Computed values

monoclinic InIrBa (P2₁/c) / DFT (r2SCAN) / formation energy -0.41 eV per atom
orthorhombic CdLiCs₂Sb₂ (Ibam) / r²SCAN+rVV10 / formation energy -0.55 eV per atom
triclinic C₁₄H₁₆N₂OPd (P1̄) / r²SCAN+rVV10 / formation energy -0.07 eV per atom
monoclinic Ga₃AgMg₆ (P2₁/m) / DFT (r2SCAN) / formation energy -0.12 eV per atom
monoclinic ScAgSrSe₃ (P2₁/m) / DFT (r2SCAN) / formation energy -1.64 eV per atom
monoclinic BiPt₂BaSb (P2₁/m) / r²SCAN+rVV10 / formation energy -0.78 eV per atom
type-II clathrate Si / DFT (r2SCAN) / formation energy 0.08 eV per atom
cubic GaIrCoTi (F4̄3m) / DFT (r2SCAN) / formation energy -0.72 eV per atom
orthorhombic InPd₃Ba (Imma) / DFT (r2SCAN) / formation energy -0.59 eV per atom
tetragonal Ga₅FeZr (P4/mmm) / DFT (r2SCAN) / formation energy -0.34 eV per atom
Ra2Zn2Sb2O (P63/mmc) / r²SCAN+rVV10 / formation energy -1.25 eV per atom
BaSrSi4O4N4 (P1) / DFT (r2SCAN) / formation energy -2.29 eV per atom
monoclinic MoPu₂Ba₃O₉ (Pc) / r²SCAN+U / formation energy -3.11 eV per atom
monoclinic PuY₂Tl₃Se₆ (C2/m) / r²SCAN+rVV10 / formation energy -1.54 eV per atom
rhombohedral Fe₃VNb₂ (R3̄m) / DFT (r2SCAN) / formation energy -0.08 eV per atom
monoclinic LiNa₂BO₃ (C2) / DFT (r2SCAN) / formation energy -2.21 eV per atom